{"formula": "Al4 Ca4 H3 Si4", "sg": "#156", "xc": "PBEsol", "magnetic moment [μ_B/atom]": 0.0}
{"formula": "Cr1 Li2 O3", "sg": "#12", "xc": "HSE06", "calculated minimum direct band gap [eV]": 2.60, "mass per unit volume [g/cm^3]": 3.79}